First-principles data

[r2SCAN] RbPO3 (#14): largest eigenvalue of κ_lat (r2SCAN, phonon BTE, T = 300 K) = 4.03 W m⁻¹ K⁻¹
[r2SCAN] Ca4Sb2Te (#122): largest eigenvalue of κ_lat (r2SCAN, phonon BTE, T = 300 K) = 1.68 W m⁻¹ K⁻¹
[r²SCAN+rVV10] Ag2ZnSiTe4 (I-4): largest eigenvalue of κ_lat (r2SCAN, phonon BTE, T = 300 K) = 1.10 W m⁻¹ K⁻¹
[r²SCAN+rVV10] BaAu2GeS4 (#23): largest eigenvalue of κ_lat (r2SCAN, phonon BTE, T = 300 K) = 2.43 W m⁻¹ K⁻¹
[r2SCAN] TiSn8GeO20 (Cmm2), temperature: 300: largest eigenvalue of κ_lat (r2SCAN, phonon BTE, T = 300 K) = 20.74 W m⁻¹ K⁻¹, isotopically pure average lattice thermal conductivity at 300 K (r2SCAN, BTE) = 18.53 W m⁻¹ K⁻¹, four-phonon contribution to the total scattering rate of heat-carrying phonons at 300 K (BTE, r2SCAN) = 5.5 %, phonon MFP at 50% of cumulative κL at 300 K from the Boltzmann transport equation with r2SCAN = 68.5 nm, lattice thermal conductivity κa at 300 K from r2SCAN BTE calculations = 17.46 W m⁻¹ K⁻¹, κph(300 K) parallel to b from the Peierls–Boltzmann equation at the r²SCAN level = 15.84 W m⁻¹ K⁻¹
[r2SCAN] CdZn2S3 (Cc): largest eigenvalue of κ_lat (r2SCAN, phonon BTE, T = 300 K) = 11.38 W m⁻¹ K⁻¹
[r²SCAN+rVV10] perovskite LaWN3: largest eigenvalue of κ_lat (r2SCAN, phonon BTE, T = 300 K) = 7.73 W m⁻¹ K⁻¹
[r2SCAN] SrHf(BO3)2 (R-3): largest eigenvalue of κ_lat (r2SCAN, phonon BTE, T = 300 K) = 5.73 W m⁻¹ K⁻¹
[r2SCAN] Mg3Se2S (#9): largest eigenvalue of κ_lat (r2SCAN, phonon BTE, T = 300 K) = 14.12 W m⁻¹ K⁻¹
[r2SCAN] Ba3Hf2O7 (#139): largest eigenvalue of κ_lat (r2SCAN, phonon BTE, T = 300 K) = 5.12 W m⁻¹ K⁻¹
[r2SCAN] Tl2SnO3 (#62): largest eigenvalue of κ_lat (r2SCAN, phonon BTE, T = 300 K) = 3.22 W m⁻¹ K⁻¹
[r2SCAN] MgZnTeSe (#160): largest eigenvalue of κ_lat (r2SCAN, phonon BTE, T = 300 K) = 15.27 W m⁻¹ K⁻¹, lattice thermal conductivity enhancement on isotopic purification at 300 K (r2SCAN) = 5.36 %
[r²SCAN+rVV10] Al2TeS2 (I41md): largest eigenvalue of κ_lat (r2SCAN, phonon BTE, T = 300 K) = 5.66 W m⁻¹ K⁻¹
[r2SCAN] Ba2Zn7F18 (#2): largest eigenvalue of κ_lat (r2SCAN, phonon BTE, T = 300 K) = 1.95 W m⁻¹ K⁻¹
[r²SCAN+rVV10] Cd2SeS (#156): largest eigenvalue of κ_lat (r2SCAN, phonon BTE, T = 300 K) = 6.53 W m⁻¹ K⁻¹
[r2SCAN] CuAlTeS (#9): largest eigenvalue of κ_lat (r2SCAN, phonon BTE, T = 300 K) = 7.98 W m⁻¹ K⁻¹
[r2SCAN] Mg3ZnSe4 (#215): largest eigenvalue of κ_lat (r2SCAN, phonon BTE, T = 300 K) = 16.23 W m⁻¹ K⁻¹
[r2SCAN] TlLaS2 (#166): largest eigenvalue of κ_lat (r2SCAN, phonon BTE, T = 300 K) = 1.68 W m⁻¹ K⁻¹
[r²SCAN+rVV10] MgTeO4 (#13): largest eigenvalue of κ_lat (r2SCAN, phonon BTE, T = 300 K) = 18.64 W m⁻¹ K⁻¹
[r2SCAN] Ca2PtO4 (#55), temperature: 300, grain: 20: largest eigenvalue of κ_lat (r2SCAN, phonon BTE, T = 300 K) = 29.96 W m⁻¹ K⁻¹, isotopically pure average lattice thermal conductivity at 300 K (r2SCAN, BTE) = 16.78 W m⁻¹ K⁻¹, four-phonon contribution to the total scattering rate of heat-carrying phonons at 300 K (BTE, r2SCAN) = 7.0 %, phonon MFP at 50% of cumulative κL at 300 K from the Boltzmann transport equation with r2SCAN = 43.9 nm, lattice thermal conductivity κa at 300 K from r2SCAN BTE calculations = 8.44 W m⁻¹ K⁻¹, κph(300 K) parallel to b from the Peierls–Boltzmann equation at the r²SCAN level = 11.41 W m⁻¹ K⁻¹
[r²SCAN+rVV10] HgCd2Se3 (#44), temperature: 300: largest eigenvalue of κ_lat (r2SCAN, phonon BTE, T = 300 K) = 1.14 W m⁻¹ K⁻¹, isotopically pure average lattice thermal conductivity at 300 K (r2SCAN, BTE) = 0.95 W m⁻¹ K⁻¹, four-phonon contribution to the total scattering rate of heat-carrying phonons at 300 K (BTE, r2SCAN) = 40.6 %, phonon MFP at 50% of cumulative κL at 300 K from the Boltzmann transport equation with r2SCAN = 9.5 nm, lattice thermal conductivity κa at 300 K from r2SCAN BTE calculations = 1.14 W m⁻¹ K⁻¹, κph(300 K) parallel to b from the Peierls–Boltzmann equation at the r²SCAN level = 0.81 W m⁻¹ K⁻¹
[r2SCAN] Ba3Si2As4 (#15): largest eigenvalue of κ_lat (r2SCAN, phonon BTE, T = 300 K) = 1.41 W m⁻¹ K⁻¹, ratio of polycrystalline to single-crystal lattice thermal conductivity for 50 nm grains at 300 K in r2SCAN = 66.9 %
[r²SCAN+rVV10] LaI2Br (#63): largest eigenvalue of κ_lat (r2SCAN, phonon BTE, T = 300 K) = 2.48 W m⁻¹ K⁻¹
[r2SCAN] CuAl2AsSe2 (#119): largest eigenvalue of κ_lat (r2SCAN, phonon BTE, T = 300 K) = 9.89 W m⁻¹ K⁻¹
[r2SCAN] Ag2BeSiS4 (#82): largest eigenvalue of κ_lat (r2SCAN, phonon BTE, T = 300 K) = 1.52 W m⁻¹ K⁻¹
[r²SCAN+rVV10] Sn2O3 (P21/c), temperature: 300, grain: 20: largest eigenvalue of κ_lat (r2SCAN, phonon BTE, T = 300 K) = 13.70 W m⁻¹ K⁻¹, isotopically pure average lattice thermal conductivity at 300 K (r2SCAN, BTE) = 9.25 W m⁻¹ K⁻¹, four-phonon contribution to the total scattering rate of heat-carrying phonons at 300 K (BTE, r2SCAN) = 3.0 %, phonon MFP at 50% of cumulative κL at 300 K from the Boltzmann transport equation with r2SCAN = 100.9 nm, lattice thermal conductivity κa at 300 K from r2SCAN BTE calculations = 3.51 W m⁻¹ K⁻¹, κph(300 K) parallel to b from the Peierls–Boltzmann equation at the r²SCAN level = 10.32 W m⁻¹ K⁻¹
[r²SCAN+rVV10] MgGa2PbAs4 (I-42m): largest eigenvalue of κ_lat (r2SCAN, phonon BTE, T = 300 K) = 10.67 W m⁻¹ K⁻¹
[r2SCAN] CdAlSbTe (#31), temperature: 300: largest eigenvalue of κ_lat (r2SCAN, phonon BTE, T = 300 K) = 6.92 W m⁻¹ K⁻¹, isotopically pure average lattice thermal conductivity at 300 K (r2SCAN, BTE) = 5.63 W m⁻¹ K⁻¹, four-phonon contribution to the total scattering rate of heat-carrying phonons at 300 K (BTE, r2SCAN) = 16.5 %, phonon MFP at 50% of cumulative κL at 300 K from the Boltzmann transport equation with r2SCAN = 155.8 nm, lattice thermal conductivity κa at 300 K from r2SCAN BTE calculations = 6.92 W m⁻¹ K⁻¹, κph(300 K) parallel to b from the Peierls–Boltzmann equation at the r²SCAN level = 4.32 W m⁻¹ K⁻¹
[r2SCAN] Zn2SnSiP4 (#82): largest eigenvalue of κ_lat (r2SCAN, phonon BTE, T = 300 K) = 28.95 W m⁻¹ K⁻¹
[r²SCAN+rVV10] chalcopyrite BeSiAs2: largest eigenvalue of κ_lat (r2SCAN, phonon BTE, T = 300 K) = 129.45 W m⁻¹ K⁻¹
[r2SCAN] Zn2GeSiAs4 (I-4): largest eigenvalue of κ_lat (r2SCAN, phonon BTE, T = 300 K) = 19.43 W m⁻¹ K⁻¹
[r2SCAN] BiZnVO5 (P21/c): largest eigenvalue of κ_lat (r2SCAN, phonon BTE, T = 300 K) = 1.79 W m⁻¹ K⁻¹